HSE run on Na2PtTe2 [Cmc21], As substituting for Te (5-fold site), 1 in 12 (remark: doubtful) finished: calculated largest energy gap near the Fermi level = 0.608 eV
evGW0@r²SCAN run on Br₂Cl₄Cs₂Sn [I4/mmm] (remark: doubtful) finished: calculated largest energy gap near the Fermi level = 5.007 eV